Simulation summary

When Bi substituting for P at the (111) coherent twin boundary in boron phosphide (F-43m, #216) (rotational twin, charge state 0) is calculated with r2SCAN (VASP), the minimum Bi–B separation for the site nearest the fault plane is 2.224 Å, the distance of the Bi atom from its nominal position when occupying the site nearest the fault plane is 0.02 Å, the Bader charge of Bi far from the fault is 0.4 e, the shortest Bi–B bond length far from the fault is 2.221 Å, the distance of the Bi atom from its ideal site in the bulk-like region far from the fault is 0.00 Å and the relaxation volume far from the fault is 13.9 Å^3.